DFT results

Q: What does TASK give for near-interfacial V_O in model 2 of an amorphous SiO$_2$/InGaZnO$_4$ bilayer, both layers amorphous (d$_{int}$ = 1.3 Å (in a-InGaZnO$_4$, from interface #2)) (remark: one site in one model; shallow levels aren't counted; a lower structure may be missing)?
A: The preferred charge state for a Fermi level at the valence band top of amorphous InGaZnO$_4$ is 2 e and the thermodynamically stable charge state for E$_F$ at the a-InGaZnO$_4$ CBM is 0.00 e.

Task: estimate the TASK result for C substituting for O near the a-Al$_2$O$_3$/a-InGaZnO$_4$ interface (d$_{int}$ = 1.2 Å (in a-InGaZnO$_4$, from interface #1)) (remark: one site in one model; shallow levels aren't counted; includes a wider rearrangement of the stack).
Answer: preferred charge state for a Fermi level at the valence band top of amorphous InGaZnO$_4$ 4 e and thermodynamically stable charge state for E$_F$ at the a-InGaZnO$_4$ CBM 0.00 e